Within harmonic transition-state theory on RPBE//rev-vdW-DF2, H abstraction from adsorbed 1,3-CHD by the Ru(0001) surface to form cyclo[CH2CHCHCHCHCH]* and H* (chd: 1,3-cyclohexadiene) is found to have a log10(k_f/s⁻¹) at 200 °C of 12.9, a log10(k_f/s⁻¹) at 300 °C of 12.9, a log10(k_f/s⁻¹) at 400 °C of 13.0, a log10(k_rev/s⁻¹) at 300 °C, per site at unit coverages of 6.3 and a log10 of the reactive sticking probability at 300 °C of 0.0.